| crystal | symmetry | case | theory | remark | result |
|---|---|---|---|---|---|
| amorphous In-Ga-Zn oxide (In:Ga:Zn = 2:1:3) | - | Zn atom (bonded to 4 O; 3.94 Å from the defect) at an O vacancy holding one H (charge -1; as H on metal; the missing O was bonded to 2 In and 2 Zn; nearest metals Zn at 1.7 Å, In at 1.8 Å, Zn at 2.0 Å, In at 2.4 Å and In at 3.5 Å) | DFT (r2SCAN) | such values missed their lab check; a learned potential made the glass; it may ionize in a larger cell; metals trap two of the electrons, and in HSE06 such forms are almost never as stable as charge +1 | C_Q(⁶⁷Zn) -19.7 MHz; asymmetry parameter η of the electric field gradient tensor 0.47 |
| reaction Ru(C6H6)(chd)(g) + Al(C2H5)3(g) → RuAl(s) + 2 C6H6(g) + 3 C2H4(g) + 5/2 H2(g) | - | chd: 1,3-cyclohexadiene | RPBE//rev-vdW-DF2 | this method missed its lab check, putting depositions too far uphill | reaction energy without zero-point or thermal corrections -0.28 eV; free energy of reaction, ΔGr, at 200 °C and a partial pressure of 1 bar for each gas -4.34 eV; free energy of reaction, ΔGr, at 300 °C and a partial pressure of 1 bar for each gas -5.05 eV; free energy of reaction, ΔGr, at 400 °C and a partial pressure of 1 bar for each gas -5.75 eV |
| gaseous CoF(CO) | - | name: carbonylfluorocobalt | binary-encounter-Bethe (BEB) theory on G0W0 levels//ωB97X-D3(BJ) | not checked against measurements | Maxwellian-averaged ionization rate coefficient at an electron temperature of 2 eV 1.5e-16 m³/s; Maxwellian-averaged ionization rate coefficient at an electron temperature of 3 eV 1.2e-15 m³/s; Maxwellian-averaged ionization rate coefficient at an electron temperature of 5 eV 8.2e-15 m³/s; Maxwellian-averaged ionization rate coefficient at an electron temperature of 10 eV 4.6e-14 m³/s |
| wurtzite AlN | P63mc | Sr on Al's site, charge +1, spin 1, about Cs symmetry, nucleus: N with 4 Al at 1.85 to 1.90 Å, 2.78 Å from the atom with the most spin, mean of 2 alike | hybrid DFT (HSE06) | - | a_iso(¹⁴N) 1.81 MHz; dipolar hyperfine coupling T of ¹⁴N (A∥ = A_iso + 2T) 1.56 MHz; atomic spin population (Voronoi partitioning) 0.053 electrons; site-projected net spin of s character (PAW sphere) 0.002 electrons; net p-electron spin within the atom's projector augmented-wave sphere 0.040 electrons |